DFT results

amorphous TiO<sub>2</sub> with 4.1 OH/nm², reaction Ru(tmm)(CO)3 → Ru(tmm)(CO)2* + CO (Ru(tmm)(CO)3 = tricarbonyl(trimethylenemethane)ruthenium) at a full inhibitor layer of bis(dimethylamino)dimethylsilane (bound by SiMe2(NMe2)2 + H* → SiC4H12N* + C2H7N; 2.0 per nm²), 1.46 nm² cell, gas at 10 Pa by transition-state theory on r²SCAN+rVV10 (remark: not checked against measurements; one patch of a glass that a learned potential made; with estimated vibrations) => log10 of the desorption rate constant of the gaseous product in s⁻¹ at 250 °C 11.4, log10 of the reactive sticking coefficient at 250 °C -17.9
amorphous Al<sub>2</sub>O<sub>3</sub> with 7.2 OH/nm², reaction O-H* + HfCl4 → O-HfCl3* + HCl at a full inhibitor layer of bis(dimethylamino)dimethylsilane (bound by SiMe2(NMe2)2 + H* → SiC4H12N* + C2H7N; 1.8 per nm²), less one molecule per cell,, 1.11 nm² cell, gas at 10 Pa by transition-state theory on r²SCAN+rVV10 (remark: not checked against measurements; one patch of a glass that a learned potential made; the slab has a lower form; with estimated vibrations) => log10 of the desorption rate constant of the gaseous product in s⁻¹ at 250 °C 12.6, log10 of the reactive sticking coefficient at 250 °C 0.0